Q: What does r2SCAN give for Cu (fcc) sigma-3 (111)[1-10] symmetric tilt grain boundary containing P (one solute per 0.66 nm² of boundary area) (remark: only its sign was checked against measurements)?
A: The solute-induced change in the work of separation per solute atom in the Rice-Wang model, lowest-energy site on either fracture surface (negative = embrittling) is -1.01 eV and the change in the Griffith work of interfacial separation due to the solute (most stable site on either fracture surface) is -0.24 J/m2.